DFT results

TaPd2Pt in I4/mmm
functional: r2SCAN meta-GGA
number of electrons in occupied 5d states per Ta atom: 3.7
occupied Ta 5d band center relative to the Fermi level: -3.48 eV
number of electrons in occupied 4d states per Pd atom: 9.2
occupied Pd 4d band center relative to the Fermi level: -3.57 eV
number of electrons in occupied 5d states per Pt atom: 8.9
occupied Pt 5d band center relative to the Fermi level: -3.86 eV

rhombohedral ZnSn₃Sb₄ in #160
functional: r²SCAN+rVV10
number of electrons in occupied 3d states per Zn atom: 10
occupied Zn 3d band center relative to the Fermi level: -7.31 eV
number of electrons in occupied 5s states per Sn atom: 1.5
occupied Sn 5s band center relative to the Fermi level: -7.55 eV
number of electrons in occupied 5p states per Sn atom: 2.4
occupied Sn 5p band center relative to the Fermi level: -3.45 eV

C10H11BrN3O3Re in P-1
functional: r²SCAN+rVV10
hull distance: 209 meV per atom
cohesive energy: 4.96 eV per atom
crystal density: 2.51 g/cm³
energy of formation including the spin-orbit interaction: -0.292 eV per atom

monoclinic Tl₃ErTm₂Te₆ in #12
functional: r²SCAN+rVV10 shifted to the HSE06 gap
RI (long-wavelength limit): 3.00
electronic contribution to the dielectric constant: 9.02
refractive index at a wavelength of 589 nm: 3.46
Δn (long-wavelength limit): 0.094
589 nm birefringence: 0.099
direct optical absorption onset E_onset at 1 μm⁻¹: 2.45 eV

tetragonal BaV₇O₉ in #123
functional: r²SCAN+U
principal component of the electric field gradient at the barium site: 1.23 ×10²¹ V/m²
EFG asymmetry parameter η at the Ba site: 0.00
unsigned quadrupole coupling constant (QCC) of Ba: 7.01 MHz
highest zero-field quadrupole resonance frequency of the Ba nuclei: 3.51 MHz

orthorhombic Ta₂Ru₅Si in #55
functional: r2SCAN meta-GGA
tantalum 5d density of states at the Fermi energy per eV per tantalum atom: 0.21
ruthenium 4d density of states at the Fermi energy per eV per ruthenium atom: 0.63
silicon 3p density of states at the Fermi energy per eV per silicon atom: 0.13

monoclinic Sr₅Ni₂ in #15
functional: r2SCAN meta-GGA
N(E_F): 0.60 per eV per atom

monoclinic Sr₂TaMoO₆ in #14
functional: r²SCAN+U
hull distance: 0.0 meV per atom
crystal density: 6.93 g/cm³
energy of formation including the spin-orbit interaction: -3.099 eV per atom

triclinic MgCrP₂O₇ in #2
functional: r²SCAN+U
shortest P–O bond length: 1.50 Å
shortest Cr–O bond length: 1.98 Å
shortest Mg–O bond length: 1.99 Å

orthorhombic MnIn₂Cl₄ in #55
functional: r²SCAN+U+rVV10
electron DOS effective mass: 0.80 m_0
effective DOS N_c (T = 300 K): 1.8e+19 per cm³
energy distance to the next-lowest conduction band with the same spin orientation: 0.12 eV
hole effective mass: 0.44 m_0
valence-band density-of-states effective mass: 0.45 m_0
VB effective density of states at 300 K: 7.5e+18 per cm³

rhombohedral NaTlB₂Br₈ in #148
functional: r²SCAN+rVV10
atomic volume: 27 Å3/atom

RhPdGaAl in P4mm
functional: r2SCAN meta-GGA
interband ε_2 at 0.5 eV: 47
interband ε_2 at 0.75 eV: 27
interband ε_2 at 1 eV: 17
interband ε_2 at 1.25 eV: 13
interband ε_2 at 1.5 eV: 9.5
interband ε_2 at 2 eV: 8.4

tetragonal Ta₅Nb₄Mo in #123
functional: r2SCAN meta-GGA
plasma frequency ω_p: 7.52 eV
root mean square (RMS) electron velocity on the Fermi surface: 5.61 ×10⁵ m/s
ρλ: 5.23 ×10⁻¹⁶ Ω m²
smallest principal plasma frequency: 6.22 eV
ω_p,max: 8.09 eV
resistivity × MFP along the best axis: 4.45 ×10⁻¹⁶ Ω m²

tetragonal Mg₃Au₄Ga in #123
functional: r2SCAN meta-GGA
computed bandgap: 0.0 eV

monoclinic Ca₂Ru₂C₃ in #14
functional: r2SCAN meta-GGA
N(E_F): 0.31 per eV per atom

BaIn3Bi in I4mm
functional: r²SCAN+rVV10
450 nm reflectance: 59 %
550 nm reflectance: 59 %
633 nm reflectance: 61 %
650 nm reflectance: 60 %